First-principles data

| Crystal | Symmetry | System | Method | Remark | Result |
|---|---|---|---|---|---|
| InGaZnO$_4$ (amorphous) | - | O atom (bonded to 2 In, 1 Ga and 1 Zn; 3.86 Å from the defect) at an O vacancy holding two H (charge +2; as one H on metal and a hydroxyl; the missing O was bonded to 2 In, 1 Ga and 1 Zn; nearest metals In at 2.0 Å, Zn at 2.1 Å, Ga at 2.3 Å, In at 2.8 Å and Zn at 3.2 Å) | HSE06 on r²SCAN geometries | such values missed their lab check; a learned potential made the glass | NQCC C_Q for ¹⁷O -2.51 MHz |
| V/N co-substituted tetragonal HfO$_2$ of space group P42/nmc, with V on 3.12% of cation sites and N on 1.56% of anion sites | - | zero external stress, random alloy modelled by one Hf$_{31}$VO$_{63}$N SQS | r²SCAN+rVV10 | the tetragonal cell is distorted, and is tetragonal only on average | effective coordination number of N 1.1; mean bond length of nitrogen atoms 1.698 Å |
| scandium-doped HfO$_2$, antipolar orthorhombic phase (Pbca), 6.25% of cation sites doped, 1.56% of oxygen sites vacant as compensation | - | in-plane lattice fixed to the polar phase's (001) plane at -3% biaxial strain, most stable orientation of this phase, one Hf$_{30}$Sc$_2$O$_{63}$ special quasirandom structure | DFT-PBEsol | not checked against measurements | shortest pseudocubic lattice parameter 4.867 Å; intermediate edge length of the pseudocubic cell 5.064 Å; pseudocubic long-axis length 5.261 Å |
| TaF$_5$ adsorbed on the bare (111) facet of Ir | - | molecular adsorption, coverage 0.98 nm⁻² | rev-vdW-DF2 | - | shortest interfacial Ta-Ir bond, adsorbate Ta to substrate Ir 2.79 Å |
| the aqueous cleavage of the Si-N bond of Si(NHSiH3)3-NH2 (a cluster model of silicon nitride) by HF with H3PO4 | - | 3 further explicit waters, etchant at 1 mol/L, its parts already together, associative path | PBE0-D3(BJ)/SMD//B3LYP-D4 | this method missed its lab check | G(product complex) − G(separated reactants) at 25 °C -82.4 kJ/mol |
| P-doped 4H-SiC (P6₃mc, 1.3×10²¹ cm⁻³, 2.78% of Si sites substituted) | - | charge-neutral periodic doping, quasicubic site bonded to 4 carbon atoms, cell fixed to the undoped r2SCAN lattice, dopant site symmetry 3m, no spin-orbit interaction | HSE06 on r²SCAN geometries | not checked against measurements; another form is close in energy, and other methods may prefer it | energy of the lowest split conduction-band-edge level in the doped crystal relative to the undoped edge -0.088 eV; fraction of conduction-band-edge spectral weight in the lowest of the split levels 91 %; doping-induced shift of the second-lowest level of the split conduction band edge 0.017 eV; unfolding weight of the second CBM sublevel in order of increasing energy 8 % |
| H$_3$PO$_4$-assisted hydrolysis of the Si–N bond in the silicon nitride cluster model Si(OH)$_3$-NH$_2$ in aqueous solution | - | 3 added explicit waters, c(etchant) = 1 mol/L, along the associative path | DLPNO-CCSD(T)/CBS//B3LYP-D4 plus ωB97M-V/SMD solvation | this method missed its lab check; the change with temperature is unreliable; ωB97M-V's Si-N barriers are far below those from measured etch rates | common logarithm of the transition-state theory (TST) rate per bond per second in 1 molar etchant at 80 °C 5.0; common logarithm of the transition-state theory (TST) rate per bond per second in 1 molar etchant at 160 °C 6.0 |
| bare (110)-oriented tungsten surface | - | surface W atom (bonded to 10 W, and to O of the adsorbate; level with the adsorbate-free surface's top heavy atom) beside the adsorbed product of the step MoO2Cl2 → MoO2Cl* + Cl*, θ = 0.88 nm⁻² | r²SCAN ΔSCF on r²SCAN+rVV10 geometries | its lab check passed, but had no case like this; the product may have lower forms | tungsten 4f7/2 electron binding energy below the Fermi level after calibration against a single experimental peak 31.20 eV; W 4f7/2 core-level shift with respect to the substrate line -0.20 eV; initial-state contribution to the substrate-referenced tungsten 4f7/2 binding-energy shift -0.08 eV; final-state contribution to the W 4f7/2 core-level shift relative to the substrate peak -0.12 eV |
| H2O2 adsorbed on Si(100)-(2×1), with one OH and one H on each dimer, and every OH on the same side of the row | - | coverage 0.85 per nm², intact | HSE06-D3//r²SCAN+rVV10 | not checked against measurements; at best metastable, as a reacted form is lower in r2SCAN+rVV10 | E$_{slab}$+ads − E$_{slab}$ − E$_{ads}$,free -0.69 eV |
| ZrB2 (zirconium diboride) | P6/mmm | substitutional copper impurity at the boron site | RPBE on r²SCAN geometries | not checked against measurements; may not be converged with the cell's size | defect formation energy of dissolved Cu, chemical potentials fixed by bulk Cu and bulk B 2.51 eV |
| Cl–Cr pair (neutral atoms, isolated) | - | lowest-energy spin-unrestricted solution found | scalar-relativistic Hartree-Fock | unlike r2SCAN's | net unpaired electron count at an internuclear distance of 0.25 Å 3; net unpaired electron count at an internuclear distance of 0.35 Å 3; net unpaired electron count at an internuclear distance of 1 Å 5 |
| wurtzite-structure GaN with 8.33% of its cation sites occupied by Y | - | zero stress, one Ga$_{44}$Y$_4$N$_{48}$ SQS supercell, coherent switching path through the planar layered-hexagonal structure | DFT (LDA) | the same calculation in r2SCAN+rVV10 missed its lab check; real films switch at far lower fields | intrinsic coercive field from max. dE/dP along the path, forward switching 36.3 MV/cm; E$_c$,int from the path's maximum slope, backward direction 36.2 MV/cm |
| SiHOCH(CH$_3$)$_2$ adsorbate on the silicon-terminated (111) face of TiSi$_2$ in the C54 structure | - | - | optB88-vdW//rev-vdW-DF2 | the same calculation in rev-vdW-DF2 missed its lab check | formation energy with CH$_4$(g), H$_2$O(g), SiH$_4$(g) and H$_2$(g) as reference species 0.64 eV |
| the gas-phase dissociative electron attachment e⁻ + BCl2(dmae) → BCl(dmae) + Cl⁻ | - | dmae: 2-dimethylaminoethoxo | ωB97M-V//ωB97X-D3(BJ) | not checked against measurements | thermochemical threshold E$_{th}$(0 K) 1.68 eV |
| a regular Si atom (as a self-trapping site) near the interface of Si4O5N2 on Si(001) | - | 0.6 Å into the amorphous Si4O5N2 from interface 1, at a site bonded to 1 N + 3 O, Fermi level at the VBM of Si | DFT-HSE06 | one site in one model; not checked against measurements | E$_f$(q = 0) relative to the neutral as-built site 0.00 eV |
| γ-TiAl(110) slab with one F-for-Al substitution in the top atomic layer of its Al-terminated surface | - | (hkl) based on the 4-atom cell, F displaced from the site after relaxation | r²SCAN+rVV10 on rescaled rev-vdW-DF2 geometries | the same calculation in rev-vdW-DF2 missed its lab check on pure metals; the slab may have a lower magnetic state | formation energy of substitutional F on the Al site relative to HF(g) − 1/2 H$_2$(g) and Al(s) -0.43 eV; solute segregation energy (zero at the corresponding site 5.5 Å deep, negative where this site is more stable) -2.19 eV |
| C–Nb pair (neutral atoms, isolated) | - | lowest potential curve found, separated-atom asymptote set to zero | scalar-relativistic PBE0 | not checked against measurements | E$_{int}$ at R = 0.4 Å 991.1 eV; E$_{int}$ at R = 0.45 Å 716.7 eV; E$_{int}$ at R = 0.5 Å 531.5 eV; E$_{int}$ at R = 0.6 Å 307.2 eV; E$_{int}$ at R = 0.7 Å 180.2 eV; E$_{int}$ at R = 0.8 Å 104.5 eV |
| loss of H⁻ from GeH$_2$I on gas-phase electron attachment to leave neutral GeHI | - | - | ωB97M-V//ωB97X-D3(BJ) | not checked against measurements | thermochemical threshold E$_{th}$(0 K) 1.13 eV |
| gas-phase reaction between CrO$_2$Cl$_2$ and HCl yielding the addition product CrO(OH)Cl$_3$ | - | - | PW6B95-D3(BJ)//ωB97X-D3(BJ) | not checked against measurements | ΔH$_{rxn}$ at 298 K 80.5 kJ/mol |
| N-covered Ru(0001) at a coverage of 11.9 N atoms/nm², starting from the clean surface | - | reaction NH3(g) → N(surface) + 3/2 H2(g), cell area 0.76 nm² | r²SCAN+rVV10 | this method missed its lab check; a rebuilt layer, which a real surface needn't reach | mean reaction energy between zero coverage and this coverage 0.61 eV |
| ionizing electron–CH3CHFCH3 collision producing CH3CHF + CH3⁺ + 2e in the gas phase | - | parent molecule: 2-fluoropropane | PBE0-D3(BJ)//ωB97X-D3(BJ) | - | thermochemical threshold E$_{th}$(0 K) 13.74 eV |
| LiIrAl$_2$ | Fm-3m | r²SCAN geometry | r²SCAN + SOC | - | ballistic-limit conductance per cross-sectional area, current crossing the (001) plane 0.839 ×10¹⁵ S/m²; ballistic-limit conductance per cross-sectional area, current crossing the (110) plane 0.840 ×10¹⁵ S/m²; ballistic-limit conductance per cross-sectional area, current crossing the (111) plane 0.834 ×10¹⁵ S/m² |
| one K atom on free-standing graphene with a six-atom hole (one ring) whose 6 rim atoms are replaced by N | - | - | RPBE on r²SCAN+rVV10 geometries | the same calculation in r2SCAN+rVV10 missed its lab check | E$_{bind}$ at the most favourable binding site, free-atom reference, positive when bound 4.10 eV; relative energy of the deepest site (zero: adatom on pristine sheet) -3.21 eV |
| amorphous In-Ga-Zn oxide (In:Ga:Zn = 2:1:3) | - | Zn atom (neighbours O at 1.91, 1.98, 2.02 and 2.09 Å; H at 1.83 Å; nearest metal Zn at 2.87 Å; 1.83 Å from the defect) at interstitial H (charge 0; as H on metal; nearest metals Zn at 1.8 Å, Zn at 1.9 Å, Zn at 2.6 Å, Ga at 2.6 Å and Zn at 3.0 Å) | DFT-r2SCAN | a learned potential made the glass; the structure isn't a minimum in HSE06; this form is never the stable one in HSE06 | s-projected atomic spin population (PAW sphere) -0.005 electrons; p-orbital spin population in the atom's PAW sphere 0.004 electrons; on-site d spin population (PAW sphere) 0.050 electrons |